First-principles data

We ran RPBE on rescaled r²SCAN geometries on the substitutional-interstitial Cu-B pair (Cu on the Mo site) in molybdenum in Im-3m, cubic (supercell with 108 lattice sites) (remark: not checked against measurements; the interaction reaches far, so further shells and periodic images may matter) and found that its E_b of the most stable configuration found (E_b > 0 for attraction) is 0.858 eV.